r2SCAN gives Al<sub>2</sub>Se<sub>3</sub> [Cc, no. 9] ((001)-plane biaxial strain: +1%) a static relative permittivity of 8.4.